Within TASK, a single oxygen vacancy co-decorated with H and F near the amorphous HfO$_{2}$/amorphous In$_{3}$GaZn$_{2}$O$_{8}$ heterointerface (0.5 Å from interface 1 on the amorphous In$_{3}$GaZn$_{2}$O$_{8}$ side) (remark: one site in one model; shallow levels aren't counted) is found to have a stable charge with the Fermi level at the VBM of amorphous In3GaZn2O8 of 2 e and a stable charge with the Fermi level at the CBM of amorphous In3GaZn2O8 of 0.00 e.